First-principles data

compound  case  functional  remark  shortest Ta_ads–Ti_surf bond distance [Å]
Ta(NMe2)5 adsorbed on bare Ti(0001)  coverage 0.84 per nm², intact  rev-vdW-DF2  the program warned about an electronic state; partly dissociated, with a bond stretched by over 18%; at best metastable, as a reacted form is lower in r2SCAN+rVV10  2.91